Calculated properties

r2SCAN+rVV10 run on β-Si3N4(0001) with 6.0 NH2/nm² and 6.0 NH/nm², gain peak (mostly the symmetric C-H stretch of CH3 bonded to N) in the infrared difference spectrum (after less before, reacting groups only, field normal to the surface, 20 cm-1 line width) of the step N-H* + Hf(NEtMe)4 → N-Hf(NEtMe)3* + HNEtMe, cell area 1.5 nm² (remark: not checked against measurements; the product may have lower forms) finished: infrared intensity gained (per cell, as that of one line of the same height) = 100 km/mol